Computed values

r2SCAN gives tetragonal LaCoNiGe₂ in I-4m2, #119 a states at the Fermi level of 0.44 per eV per atom. r2SCAN predicts that monoclinic NaZn(CO₃)(OH) in Pc, #7 has a bulk modulus of 58 GPa. r2SCAN gives rhombohedral Eu₂BN₂I in R-3m, #166 a net moment of 2.33 μB/atom. r2SCAN predicts that Ca3Si5 in Fdd2 has a permittivity at 633 nm (ε1) of 4.9 and a permittivity at 633 nm (ε2) of 15.